Calculated properties

crystal; symmetry; case; theory; remark; result
(110)-oriented HfWFe2 surface; P4/mmm; 8.5-Å-thick slab; DFT (PBEsol); doubtful; total magnetic moment per atom 0.13 μB per atom
Si5Ge3Sn2; Cm; phosphorus-for-silicon substitution (site 4 of 5), site fraction 1/15; DFT (PBE); -; "length of lattice vector a 7.109 angstrom; b-axis length 4.086 angstrom; lattice parameter c 16.86 angstrom; mean distance between the dopant and its 4 nearest neighbours 2.515 angstrom; per-atom volume change ΔV/V_0 -0.154 %"